| Compound | Space group | Method | Remark | Nb<sub>4</sub>AsP<sub>3</sub>–Ta<sub>4</sub>AsP<sub>3</sub> mixing energy (Cm endmembers as reference) [meV per atom] |
|---|---|---|---|---|
| monoclinic As1 Nb3 P3 Ta1 | Cm | LAK | doubtful: it includes the strain energy of another functional's geometry | -0.597 |
| Ta3NbAsP3 | Cm | LAK | doubtful: it includes the strain energy of another functional's geometry | 0.307 |